| formula | space group | method | remark | result |
|---|---|---|---|---|
| Pd2MgTb2 | P4/mbm | r2SCAN | metallic, and in good metals electrons carry most of the heat | B/G 3.00; longitudinal sound velocity 3.77 km s⁻¹; transverse sound velocity 1.81 km s⁻¹; average speed of sound 2.03 km s⁻¹; Debye characteristic temperature 215 K; κ_ph,min 0.52 W/(m·K) |
| ScLi3Br4Cl2 | C2 | HSE06 | - | theoretical minimum direct band gap 4.59 eV; theoretical SOC-corrected band gap 4.53 eV |
| Mg3Tl4Cl10 | I4/mmm | r2SCAN+rVV10 | - | electron effective mass m* 0.60 mₑ |
| Li7N2Cl | R-3m | r2SCAN | - | electron effective mass m* 0.46 mₑ |
| NiMoAs | Pnma | r2SCAN | - | molybdenum 4d density of states at the Fermi energy per eV per molybdenum atom 0.98; nickel 3d density of states at the Fermi energy per eV per nickel atom 0.37; arsenic 4s density of states at the Fermi energy per eV per arsenic atom 0.018; arsenic 4p density of states at the Fermi energy per eV per arsenic atom 0.095 |
| Tl2PaSn2S6 | C2/m | r2SCAN+rVV10 | - | ε″ (interband, 3 eV) 10; ε″ (interband, 5 eV) 13 |
| FeCs2F5 | P4/mmm | r2SCAN+U | - | mean Cs Bader volume 34.4 Å3; mean Fe Bader volume 7.2 Å3; mean F Bader volume 15.6 Å3 |
| MnF2 (manganese(II) fluoride) | P4_2/nmc | r2SCAN+U | - | net magnetization 0.0 Bohr magnetons per atom |
| KCN7 (potassium 5-azidotetrazolate) | P2_1/c | r2SCAN shifted to the HSE06 gap | - | optical absorption edge at 1 μm⁻¹ (direct transitions only) 4.64 eV; theoretical E_onset − E_g 0.02 eV; optical absorption edge at 10 μm⁻¹ (direct transitions only) 5.39 eV; 589 nm absorption coefficient due to k-conserving transitions 0.00 per μm; theoretical maximum power conversion efficiency of a 0.5 μm thick solar cell from direct absorption 0.0 % |
| C2H4O6P2Sn2 | P21/c | r2SCAN+rVV10 shifted to the HSE06 gap | - | optical absorption edge at 1 μm⁻¹ (direct transitions only) 5.16 eV; theoretical E_onset − E_g 0.42 eV; optical absorption edge at 10 μm⁻¹ (direct transitions only) 5.34 eV; 589 nm absorption coefficient due to k-conserving transitions 0.00 per μm; theoretical maximum power conversion efficiency of a 0.5 μm thick solar cell from direct absorption 0.0 % |
| Sn3InLa3 | C2/m | r2SCAN | - | stiffness matrix element C11 108 GPa; stiffness matrix element C12 39.5 GPa; stiffness matrix element C13 18.4 GPa; stiffness matrix element C22 90.6 GPa; stiffness matrix element C23 53.8 GPa; stiffness matrix element C33 97.7 GPa |
| Fe4Cr | Fmmm | r2SCAN | - | spectral width of the hyperbolic regime 0.00 eV; average imaginary part of the interband relative permittivity (800–2500 nm) 43 |
| C6H20CuMnO16 | P-1 | r2SCAN+U+rVV10 | - | mean combined spin moment of each Cu atom and the polarization it induces 1 μ_B; mean combined spin moment of each Mn atom and the polarization it induces 5 μ_B |
| InPt2Mg4Ge | P-6m2 | r2SCAN | - | zz component of the In electric-field-gradient tensor in its principal axis system 29.6 ×10²¹ V/m²; EFG asymmetry parameter η at the In site 0.00; abs(C_Q) for In 552 MHz; highest In NQR frequency 92.0 MHz; zz component of the Ge electric-field-gradient tensor in its principal axis system 10.7 ×10²¹ V/m²; EFG asymmetry parameter η at the Ge site 0.00 |
| InPd12Mg3 | P4/mmm | r2SCAN | - | real relative permittivity (n² − k²) at 633 nm -5.1; ε″(633 nm) 19 |
| Au2B2SeS3 | C2 | r2SCAN | - | conduction-band effective mass at 7° from the c axis 0.24 mₑ; electron effective mass m* along a direction tilted 7° from the reciprocal axis a* 0.34 mₑ; m_e*[010] 0.36 mₑ |
| ZrNiF6 | Fm-3m | r2SCAN+U | - | energy above the convex hull 23 meV per atom; ρ 3.41 g cm⁻³ |
| BaNiCr2O8 | R-3 | r2SCAN+U shifted to the HSE06 gap | - | optical absorption edge at 1 μm⁻¹ (direct transitions only) 3.75 eV; theoretical E_onset − E_g 0.06 eV; optical absorption edge at 10 μm⁻¹ (direct transitions only) 3.81 eV; 589 nm absorption coefficient due to k-conserving transitions 0.00 per μm; theoretical maximum power conversion efficiency of a 0.5 μm thick solar cell from direct absorption 0.4 % |
| NiCoMg2As2 | Ibam | r2SCAN | - | E_form -0.5 eV per atom |
| PaSr3Na2S6 | C2/m | r2SCAN+rVV10 | - | E_form -2.1 eV per atom |
| InMg | I4_1/amd | r2SCAN | - | reflectivity (450 nm) 87 %; reflectivity (550 nm) 86 %; reflectivity (633 nm) 85 %; reflectivity (650 nm) 84 % |
| Rh2Hf | Pnma | r2SCAN | - | cell volume per atom 16 A^3/atom |
| barium bromapatite (Ba5(PO4)3Br) | - | r2SCAN | - | electron effective mass m* 0.68 mₑ |
| PtGa2I4Cl4 | C2/m | r2SCAN+rVV10 | - | Pt 5d orbital occupancy per atom 8.9; mean energy of the filled platinum 5d states measured from the valence band edge -1.77 eV; Ga 4s orbital occupancy per atom 1.0; mean energy of the filled gallium 4s states measured from the valence band edge -7.92 eV; Ga 4p orbital occupancy per atom 1.6; I 5p orbital occupancy per atom 5.0 |